Simulation summary

DFT-PBE predicts that a (0001) thin film of Li₃Bi intermetallic (thickness ~8 Å, K replacing the outermost Li atoms) has an electronic DOS in a window of about ±0.2 eV centered on the Fermi energy of 0.211 states/eV per atom.